DFT results

formula  symmetry  case  functional  remark  result  measured
monoclinic ZnCdMgSe3  No. 8  -  GGA-PBEsol  doubtful  mean clamped-ion dielectric constant 6.445; mean long-wavelength refractive index 2.539  -
monoclinic SnZnCu2O4  No. 12  -  r²SCAN+D3(BJ)  -  m_e* 0.48 mₑ  -
tetragonal SnV  No. 139  -  rev-vdW-DF2  -  average DOS within approximately ±0.2 eV of the Fermi level 0.737 states/eV per atom; ⟨v_F⟩ 3.115 10⁵ m/s  -
tetragonal InAl2Fe2Mn  No. 139  -  MACE-MPA-0 (machine-learned potential)  doubtful: it relaxed to a cell whose proportions differ from the given one's by over 8%  V/N 14.0 Å^3/atom  -
Hf2RhCu3  P4mm  at 4 GPa  PET-OMat-S (machine-learned potential)  -  V/N 15.1 Å^3/atom  -
CaCdCu4O6  Pmm2  -  PBEsol+DMFT  -  largest paramagnetic-state d-shell local moment at long times 0.829 Bohr magnetons; max. instantaneous d moment 0.934 Bohr magnetons  -
Zr4V4Al3Ga  Amm2  -  PET-OMAD-S (machine-learned potential)  -  softest optical mode frequency at q = 0 (negative if unstable) -49.49 cm-1  -
cubic SnPtZr  No. 216  -1.5% uniaxial strain along [001]  GGA-PBEsol  -  softest optical mode frequency at q = 0 (negative if unstable) 169.3 cm-1  -
SrLaZn2Ga2  P-3m1  -  r²SCAN+rVV10  doubtful: it includes the strain energy of another functional's geometry  ΔH_f -0.53 eV/atom  -
FeTe  Fm-3m  -  r²SCAN  not the ground state  net spin moment 1.82 μB per atom  -
trigonal SnCd5S4Se2  No. 164  -  SOGGA  -  C44 38.80 GPa; Poisson's ratio (Hill) 0.315; polycrystalline longitudinal sound velocity 4.375 km s⁻¹; polycrystalline transverse sound velocity 2.276 km s⁻¹; Θ_D (elastic) 275.2 K  -
Sc3VO6  R3  -  GGA-PBEsol  -  ΔH_f -3.24 eV/atom  -
monoclinic IF  No. 14  -  DD-PBE0  -  calculated lowest direct band-gap energy E_dir 2.705 eV  -
triclinic NbHfTa2C2  No. 2  -  SevenNet-l3i5 (machine-learned potential)  -  K_0 216 GPa  -
rhombohedral AlGa3InP5  No. 160  -  GGA-PBEsol  doubtful  static dielectric constant κ 12.6  -
CdSiP2 chalcopyrite  -  +2% biaxial strain in the (100) plane, other dimensions held  r²SCAN0  -  calculated bandgap 2.92 eV  unstrained CdSiP2 (chalcopyrite, I-42d): band gap 2.2 eV (298 K)